Simulation summary

## SnPbSTe(11-20) surface [R3m], 4.4 Å thick
MACE-MPA-0 (machine-learned potential) results
γ_surf: 0.12 J m⁻²

## ZrTiO4(001) surface [P2_1], 5.1 Å thick
RPBE results
remark: doubtful: it includes the strain energy of another functional's geometry
γ_surf: 1.96 J m⁻²